Computed values

At the harmonic transition-state theory on r2SCAN+rVV10//rev-vdW-DF2 level, the reaction Ti(C6H6)2* → Ti(cyclo[CCHCHCHCHCH])(C6H6)* + H* on Si-terminated C54-TiSi2(111) precovered with 8.8 Cl per nm² (1.82 nm² cell) (remark: the same calculation in rev-vdW-DF2 missed its lab check on clean surfaces' barriers; the surface itself rearranges; an adsorbed state may be short-lived; the layer has a lower arrangement that the search missed; the barrier may be far too high, as the path may not begin at the reactant's lowest pose; the layer rearranges into a higher form than its reference, and a lower one may exist; may include a further rebuilding of the surface; only an estimate, as no saddle converged; may be too fast, as any rise to the separated fragments isn't counted) shows a log10 of the forward rate constant in s⁻¹ (200 °C) of 4.8, a log10 of the forward rate constant in s⁻¹ (300 °C) of 6.1 and a log10 of the forward rate constant in s⁻¹ (400 °C) of 7.1.
At the rev-vdW-DF2//r2SCAN+rVV10 level, the removal of one surface atom as GaF(g) on initially clean GaAs(110) after adsorption of 4.4 F atoms per nm² (1.35 nm² surface cell) (remark: not checked against measurements; a rebuilt layer, which a real surface needn't reach; an upper bound) shows a removal energy (at the easiest site found, with any ligands taken from the surface) of 2.56 eV.